With DFT-r2SCAN, we obtain for tetragonal Zr5Ru4Co (P4/mmm, #123) (remark: doubtful: it includes the strain energy of another functional's geometry) an E_form of -0.6 eV atom⁻¹.

With DFT (LDA), we obtain for BaIn6Al2 (P4/mmm) an E_form of -0.1 eV atom⁻¹.

Calculations on monoclinic V3NiCo4Si4 (Pm, #6) with DFT-PBEsol yield an E_form of -0.6 eV atom⁻¹.

With optPBE-vdW, we obtain for TaMo8 (I4/mmm) an E_form of -0.1 eV atom⁻¹.

With WC, we obtain for Bi3SbTe3 (P21/m) (remark: doubtful: it includes the strain energy of another functional's geometry) an E_form of -0.1 eV atom⁻¹.

With TM, we obtain for cubic K3SF (Pm-3m, #221) an E_form of -1.8 eV atom⁻¹.

With MACE-MPA-0 (machine-learned potential), we obtain for orthorhombic NbW (Cmmm, #65) an E_form of 0.0 eV atom⁻¹.

With DFT-r2SCAN, we obtain for Cu5Zn4Sn (P4/mmm) an E_form of 0.0 eV atom⁻¹.

Calculations on PtP (R-3m) with SevenNet-l3i5 (machine-learned potential) (remark: doubtful: it includes the strain energy of another functional's geometry) yield an E_form of -0.4 eV atom⁻¹.

With PET-OMat-S (machine-learned potential), we obtain for PbCrS2 (P4/nmm) an E_form of -0.4 eV atom⁻¹.

With DFT (LDA), we obtain for tetragonal Zr2MnIn (P4/mmm, #123) (remark: doubtful: it includes the strain energy of another functional's geometry) an E_form of -0.2 eV atom⁻¹.

Calculations on tetragonal NpNi2Ge2 (I4/mmm, #139) with DFT-PBEsol yield an E_form of -0.3 eV atom⁻¹.